TASK gives a neutral vacancy on the S sublattice (site 6 of 7) in ZrMo3S7Te in P3m1, trigonal (36 atoms per supercell) a density of states within about 0.4 eV of the Fermi level of 0.217 states/eV per atom. HSE06+SOC gives Ta4Co5Sb5 in I-4, tetragonal a calculated widest gap near the Fermi level of 1.480 eV and a calculated gap between filled and empty levels of 1.480 eV. DFT (PBEsol) gives the (010) surface of K2HgCl4 in C2/m, monoclinic (4.2 Å thick film) a surface energy of 0.10 J/m². hybrid DFT (HSE06) predicts that a Si atom occupying a Ga lattice site (site 1 of 3) in Sc4Ga3Ge in Pmm2, orthorhombic (1 of 12 replaced) has a substitution energy of -0.51 eV. DFT (PBEsol) gives the (001) surface of Mg5Pt2 in C2/c, monoclinic (11.2 Å thick film) a density of states within about 0.2 eV of the Fermi level of 0.409 states/eV per atom. rev-vdW-DF2 gives a Sn atom occupying an Al lattice site (4-fold site) in Ba5InAl5 in P-6m2, hexagonal (1 of 15 replaced) a density of states within about 0.4 eV of the Fermi level of 0.628 states/eV per atom. DFT (PBEsol) predicts that La3Pt2CuIn3 in P-62m, hexagonal has a volume of 23.0 Å³ per atom. DFT (PBEsol) gives a Zn atom occupying a Ga lattice site (8-fold site) in Sr2Pt4PdGa3 in P-4m2, tetragonal (1 of 12 replaced) a density of states within about 0.4 eV of the Fermi level of 0.402 states/eV per atom. DFT (r2SCAN) predicts that the (101) surface of ordered Mg0.2Zn0.8Zr in P4/mmm, tetragonal (6.5 Å thick film) has a work function of 3.93 eV. MACE-MPA-0 (machine-learned potential) predicts that the (001) surface of MgLa2 in Cmcm, orthorhombic (5.7 Å thick film) (remark: doubtful: the cells may differ in a second way, such as a distortion that only some of them made, so their differences needn't come from the stated change) has a surface energy of 0.62 J/m². MS-PBEl gives Fe2Ni3Al3 in Amm2, orthorhombic (remark: doubtful: it includes the strain energy of another functional's geometry) a formation energy of -0.49 eV per atom. HISS predicts that a neutral Cl vacancy (1-fold site) in a sheet of AgAuCl4 (36-atom cell) has a calculated widest gap near the Fermi level of 2.532 eV, a calculated gap between filled and empty levels of 2.532 eV, a net spin moment of the cell of 1 μB and a largest spin moment on one atom of 0.436 μB. DFT (r2SCAN) predicts that an Au atom occupying a Zn lattice site in Mg2Cu3Zn in P63/mmc, hexagonal (1 of 6 replaced) has a substitution energy of -0.14 eV. DFT (r2SCAN) gives Co substituting for Ag in AgGaTe2 in I-42d (1 in 10) (remark: doubtful: the moment doesn't fit the electron count, so bands are partly filled on this k-mesh) a net spin moment of the cell of 2.25 μB and a largest spin moment on one atom of 2.065 μB. HSEsol gives the (100) surface of BaPd2InGe in P4/nmm, tetragonal (4.5 Å thick film) a density of states within about 0.2 eV of the Fermi level of 0.367 states/eV per atom. vdW-DF gives a two-dimensional (2D) nanosheet of Zr3S2Se4 in C2/m, monoclinic (layer count 2) (remark: doubtful) a mean electron effective mass of 0.45 electron masses. HISS gives KAs in P212121 a calculated smallest direct gap of 1.537 eV. hybrid DFT (HSE06) predicts that the (11-20) surface of TiAuAl in P-6m2, hexagonal (6.5 Å thick film) has a work function of 4.54 eV. optB88-vdW predicts that a S atom occupying a Te lattice site (site 3 of 4) in BiTe2 in C2/m, monoclinic (1 of 24 replaced) has a substitution energy of -0.19 eV. DFT (r2SCAN) predicts that the (100) surface of TiGeO4 in I-4m2, tetragonal (7.4 Å thick film) has a surface energy of 0.93 J/m². hybrid DFT (HSE06) predicts that a neutral Ta antisite on the Hf site (3-fold site) in Hf2Ta2C3 in R3m, rhombohedral (28 atoms per supercell) (remark: doubtful: the average over energy may be far from the value at the Fermi level itself, and can even change the other way) has a density of states within about 0.4 eV of the Fermi level of 0.307 states/eV per atom. PET-OMAD-S (machine-learned potential) gives La2YIn3Se6 in C2/m, monoclinic a formation energy of -1.26 eV per atom. MACE-MPA-0 (machine-learned potential) predicts that Zr2Ni2Sb in P4/mbm, tetragonal has a formation energy of -0.59 eV per atom. HSEsol predicts that ordered Ba2.5Sr0.5LaIn4 in I4/mmm, tetragonal has a volume of 34.6 Å³ per atom.